Computed values

Calculations on gaseous RuH2(PF3)4 (10 Pa partial pressure, N2 buffer gas at 100 Pa) with unimolecular rate theory on ωB97M(2)//PBE0-D3(BJ) (remark: the same calculation in ωB97M-V missed its lab check on main-group rates) yield a log10 of an upper bound on the summed rates of all one-step unimolecular decomposition channels in s⁻¹ at 200 °C of -1.4 and a log10 of an upper bound on the summed rates of all one-step unimolecular decomposition channels in s⁻¹ at 300 °C of 1.9.

With PBEsol on HSE06 geometries, we obtain for a substitutional tin dopant next to a copper interstitial defect (Sn_Si–Cu_i) in Si (charge 0, spin 1/2, about C2v symmetry, nucleus: Si with 4 Si at 2.36 to 2.38 Å and 1 Cu at 2.77 Å, 2.77 Å from the atom with the most spin) (remark: probably depends on the cell's size) a ∫(ρ↑ − ρ↓) dV over the atom's Voronoi cell of 0.014 electrons.

Calculations on an O atom (neighbours Ga at 1.84 Å (which has 4 O), Zn at 1.98 Å (4 O), Zn at 2.06 Å (4 O), Zn at 2.09 Å (4 O); 3.83 Å from the defect) at interstitial H (charge -1; as H on metal; nearest metals Zn at 1.6 Å, Zn at 1.7 Å, Ga at 3.3 Å, Zn at 3.4 Å and Zn at 3.5 Å) in amorphous gallium zinc oxide with an atomic Ga:Zn ratio of 1:5 with HSE06 on r2SCAN geometries (remark: such values missed their lab check; a learned potential made the glass; usually not the lowest form at this charge; includes a lasting rearrangement of the glass) yield a ¹⁷O quadrupole coupling C_Q (eQV_zz/h) of -2.97 MHz and a quadrupole asymmetry parameter η of 0.56.

Calculations on a surface Hf atom (bonded to 4 O, and to 2 C of the adsorbate; 0.8 Å below the adsorbate-free surface's top heavy atom) beside intact adsorbed RuCp2 on bare, unpassivated (001) surface of the monoclinic polymorph of HfO2 (coverage = 0.95/nm2) with r2SCAN+rVV10 (remark: the surface is metastable, as it has a lower form; a bond of the surface opens) yield a minimum Hf–O bond length of 1.92 Å, a distance from Hf to its farthest bonded O neighbor of 2.10 Å, a shortest surface–adsorbate Hf–C distance of 2.59 Å and a maximum Hf–C bond distance to the adsorbate of 2.67 Å.

With HSE06-D3(BJ)//r2SCAN+rVV10, we obtain for the etch step NF3(g) → F (on 1 Zn) + NF2 (on 1 S) (NF3 breaking its N-F bond) on zinc-blende-structure ZnS(110), clean (simulation cell with a 1.22 nm² cross-section parallel to the surface) (remark: not checked against measurements) an E_a from the adsorbed state of 0.78 eV, a transition-state energy relative to the separated reactants of 0.57 eV, a reverse barrier of 0.66 eV and an overall activation energy, taken as the largest climb from any state to a later one of 0.78 eV.

Calculations on H on N's site in beta-Si3N4 in P63/m (2c (on the threefold axis) N site, charge -2, H relaxed off the site, like an interstitial beside a vacancy, no free-carrier scattering, 1e20 defects/cm³) with HSE06 (partly with r2SCAN force constants) + T-matrix and Boltzmann transport (remark: the same calculation in r2SCAN missed its lab check on dopants that give free carriers; the defect's scattering is probably a little low; this method makes the pure crystal's conductivity far too high; rough, as an atom is too loosely held to be harmonic) yield an avg. phonon-defect scattering rate (ΔIFC only, f = 2 THz) of 1.7 ns⁻¹, an avg. phonon-defect scattering rate (ΔIFC only, f = 3 THz) of 22 ns⁻¹, an avg. phonon-defect scattering rate (ΔIFC only, f = 4 THz) of 170 ns⁻¹, an avg. phonon-defect scattering rate (ΔIFC only, f = 6 THz) of 110 ns⁻¹, an avg. phonon-defect scattering rate (ΔIFC only, f = 8 THz) of 140 ns⁻¹ and an avg. phonon-defect scattering rate (ΔIFC only, f = 12 THz) of 140 ns⁻¹.

With optB88-vdW//rev-vdW-DF2, we obtain for *MoO2Br2 → *MoO2Br + *Br on CO*-precovered Mo(110), 10.7 CO* nm⁻² (1.12 nm² of surface per periodic cell) (remark: the same calculation in rev-vdW-DF2 missed its lab check on clean surfaces' barriers; the saddle has no imaginary mode on a rigid slab; any barrier to entering the layer is left out) an E_TS − E(gas-phase reactant) of -0.58 eV.

Calculations on a C atom (bonded to O and Co; C-O 1.17 Å, C-Co 1.74 Å; one of 2 alike) of intact adsorbed dicobalt hexacarbonyl tert-butylacetylene on bare α-Al2O3(0001) (coverage 0.73 per nm²) with HSE06 ΔSCF on r2SCAN+rVV10 geometries (remark: its lab check passed, but had no case like this; a bond of the surface opens; less sure, as electrons probably drifted into a level that the hole pulls down) yield a C 1s BE (vs. E_vac of the adsorbate-free surface, one-point calibration to experiment) of 293.58 eV.

With HSE06-D3(BJ)//r2SCAN+rVV10, we obtain for the reaction O-CrO2Cl* + H2O → O-CrO2(OH)* + HCl (co-reactant's ligand exchange; following O-H* + CrO2Cl2 → O-CrO2Cl* + HCl; the grafted Cr is bonded to one O of the surface) on α-cristobalite SiO2(101) with 4.9 single silanols per nm² (1.63 nm² cell) (remark: r2SCAN+rVV10 missed its lab check on barriers) an E_a from the adsorbed state of 0.85 eV, a transition-state energy relative to the separated reactants of 0.19 eV, a reverse activation barrier measured from the adsorbed final state of 0.30 eV and an overall reaction barrier, maximum energy rise from any state to a subsequent state, including product desorption of 0.93 eV.

With r2SCAN+rVV10, we obtain for a freestanding (011)-oriented Hf0.5Zr0.5O2 thin film 8 cation layers thick, cut from the ferroelectric orthorhombic Pca2_1 phase (-3% in-plane biaxial strain, no adsorbates, polar axis along [001], Hf and Zr on alternating planes) (remark: not checked against measurements; it may have no barrier to the lower form; only metastable) an average bond length in cation layer 7 from the positive polar surface of 2.113 Å and an average bond length in cation layer 8 from the positive polar surface of 2.069 Å.

With r²SCAN, we obtain for a Ga atom (bonded to 5 O at 1.86 to 2.09 Å) in amorphous indium gallium oxide with an atomic In:Ga ratio of 1:2 (pristine structure from quench run 8) (remark: such values missed their lab check; a learned potential made the glass) a ⁷¹Ga quadrupole coupling C_Q (eQV_zz/h) of 12.4 MHz and a quadrupole asymmetry parameter η of 0.32.

Calculations on an O atom (neighbours Ga at 1.81 Å (which has 4 O), Ga at 1.82 Å (4 O), Zn at 2.03 Å (5 O)) in amorphous In-Ga-Zn oxide (In:Ga:Zn = 1:4:1) (defect-free, quenched sample 3, 1 eV broadening, energy scale calibrated to ZnO's measured peak) with r2SCAN with a full core hole (remark: not checked against measurements; a learned potential made the glass) yield an O K-edge σ_abs at peak 1 of 3 of 1.17 Mb, an O K-edge XANES peak height (absolute cross section, 2nd of 3 peaks) of 0.71 Mb and an oxygen K-edge X-ray absorption cross section at peak 3 of 3 of 0.43 Mb.

With r2SCAN-D4//ωB97X-D3(BJ), we obtain for the gas-phase ligand exchange MoH2Cp2 + SiCl4 → MoHCp2Cl + SiHCl3 (remark: not checked against measurements) an activation enthalpy ΔH‡ at 298 K for the singlet pathway from isolated reactants of 133.7 kJ mol⁻¹.

Calculations on a Ga atom (bonded to 4 O; 3.61 Å from the defect) at interstitial H (charge -1; as H on metal; nearest metals Ga at 1.7 Å, Zn at 1.7 Å, Zn at 2.7 Å, Ga at 3.3 Å and Ga at 3.3 Å) in a-InGaZnO4 with r²SCAN (remark: not checked against measurements; a learned potential made the glass; usually not the lowest form at this charge; includes a lasting rearrangement of the glass; without the cell's charged background, about 0.2 eV higher per unit of positive charge; with the core hole its sign may differ) yield an initial-state chemical shift of the Ga 1s binding energy from its mean in the defect-free film of 0.12 eV and a Ga 1s binding energy shift without final-state effects, relative to the same atom in the absence of the defect of -0.16 eV.

Calculations on the 12 non-hydroxyl O atoms (those within 4 Å of the defect) at interstitial H (charge -1; as a hydroxyl; nearest metals Ga at 2.4 Å, Ga at 2.5 Å, Ga at 2.5 Å, Ga at 2.6 Å and Zn at 2.6 Å) in amorphous gallium zinc oxide with an atomic Ga:Zn ratio of 5:1 with r²SCAN (remark: not checked against measurements; a learned potential made the glass; metals trap two of the electrons; includes a lasting rearrangement of the glass; without the cell's charged background, about 0.2 eV higher per unit of positive charge) yield a mean O 1s ΔBE (initial state, same atoms, defective minus defect-free) of 0.06 eV.

With HSE, we obtain for a near-interface interstitial O atom in the SiO2-on-GaN(1-100) stack (interface 1, 0.7 Å inside the a-SiO2, the +2 charge state binding to 2 Ga and 1 Si, the -2 state to 1 Ga and 1 Si) (remark: one site in one model; this method missed its lab check) an effective electron correlation energy, U_eff, of the defect in charge state -1 of -0.05 eV.